* A15 V₃Ir, +2.4% biaxial strain parallel to (111): DFT (LDA) density of states within about 0.2 eV of the Fermi level 0.721 states/eV per atom
* CuHfP2 (space group P4/nmm): MS2 (remark: doubtful: the average over energy may be far from the value at the Fermi level itself, and can even change the other way) density of states within about 0.2 eV of the Fermi level 0.293 states/eV per atom
* Li₂AgSn (space group Fm3̄m): DFT-PBEsol density of states within about 0.2 eV of the Fermi level 0.283 states/eV per atom, mean Fermi velocity 10.85 10⁵ m/s, Drude plasma energy (mean over directions) 7.274 eV, resistivity times mean free path, ρλ (mean over directions) 10.06 10⁻¹⁶ Ω m²
* Rh₂PtCu₂Al₃ (space group Cmm2): DFT (LDA) density of states within about 0.2 eV of the Fermi level 0.357 states/eV per atom
* CaLa (space group P4/nmm): revTPSS density of states within about 0.2 eV of the Fermi level 1.251 states/eV per atom
* epsilon-Cu3Sn (space group Pmmn), -0.8% biaxial strain in the (001) plane: optB86b-vdW density of states within about 0.2 eV of the Fermi level 0.264 states/eV per atom
* VNb₂ (space group I4/mmm), using the VMo₂ cell parameters: hybrid DFT (HSE06) density of states within about 0.2 eV of the Fermi level 1.147 states/eV per atom, mean Fermi velocity 5.098 10⁵ m/s
* AuSn₂ (space group Pnnm), +4.5% biaxial strain parallel to (010): rev-vdW-DF2 density of states within about 0.2 eV of the Fermi level 0.452 states/eV per atom, mean in-plane stress, positive in tension 0.452 GPa
* Pt₅Cd (space group P4/mmm): vdW-DF-C09 density of states within about 0.2 eV of the Fermi level 1.294 states/eV per atom
* Ti₆Ga₂C (space group P6̄2m): DFT-PBEsol density of states within about 0.2 eV of the Fermi level 0.747 states/eV per atom, shear modulus (Hill average) 99.19 GPa, Young's modulus (Hill average) 244.1 GPa, elastic constant C11 270.3 GPa, elastic constant C12 75.29 GPa, elastic constant C13 103.5 GPa
* A7 Sb: DFT-PBEsol (remark: doubtful: the k-mesh, or the interpolation on it, may be too coarse) density of states within about 0.2 eV of the Fermi level 0.072 states/eV per atom
* LaZnAl (space group Imm2), -1% biaxial strain in the (001) plane: TM density of states within about 0.2 eV of the Fermi level 0.574 states/eV per atom
* Ti₃Fe₂Ga₃ (space group P6̄2m): HSEsol density of states within about 0.2 eV of the Fermi level 0.543 states/eV per atom
* Sc₄IrAg₃ (space group P4/mmm): DFT-PBEsol density of states within about 0.2 eV of the Fermi level 0.830 states/eV per atom
* L11 PdPt (space group R3̄m): hybrid DFT (HSE06) density of states within about 0.2 eV of the Fermi level 1.190 states/eV per atom, mean Fermi velocity 4.662 10⁵ m/s
* V₃Rh₂Pt (space group P4/mmm): r2SCAN+SOC density of states within about 0.2 eV of the Fermi level 0.974 states/eV per atom
* RhIr₂ (space group P3̄m1): LDA (VWN) density of states within about 0.2 eV of the Fermi level 0.997 states/eV per atom, mean Fermi velocity 6.247 10⁵ m/s
* KFePb₂O₆ (space group R3): DFT (LDA) (remark: not the ground state; doubtful: it relaxed to a cell whose proportions differ from the given one's by over 8%) density of states within about 0.2 eV of the Fermi level 0.460 states/eV per atom, spin polarisation near the Fermi level -53.21 %, largest spin moment on one atom 1.494 μB
* Rh₈PdPt (space group P4/m): DFT-PBEsol density of states within about 0.2 eV of the Fermi level 1.482 states/eV per atom, shear modulus (Hill average) 152.2 GPa, Young's modulus (Hill average) 387.6 GPa, elastic constant C11 463.2 GPa, elastic constant C12 183.3 GPa, elastic constant C13 208.6 GPa
* BaMgAu (space group P-6m2): DFT-PBEsol density of states within about 0.2 eV of the Fermi level 0.638 states/eV per atom, mean Fermi velocity 5.206 10⁵ m/s, shear modulus (Hill average) 6.23 GPa, Young's modulus (Hill average) 17.61 GPa, elastic constant C11 52.49 GPa, elastic constant C12 47.81 GPa
* ScZrZnCd (space group I4/mmm), on the lattice of YZrZnCd: DFT (r2SCAN) density of states within about 0.2 eV of the Fermi level 1.004 states/eV per atom
* WMoIrCo (space group Pmmm), using the WMoIrPt cell parameters: PBEsol+SOC density of states within about 0.2 eV of the Fermi level 0.729 states/eV per atom, largest spin moment on one atom 0.001 μB
* TiCu₂ (space group P6/mmm): DFT (r2SCAN) density of states within about 0.2 eV of the Fermi level 0.661 states/eV per atom, mean Fermi velocity 4.264 10⁵ m/s, shear modulus (Hill average) 62.38 GPa, Young's modulus (Hill average) 164.1 GPa, elastic constant C11 271.6 GPa, elastic constant C12 112.8 GPa
* SrMgAuGa (space group R3m): DFT (LDA) density of states within about 0.2 eV of the Fermi level 0.585 states/eV per atom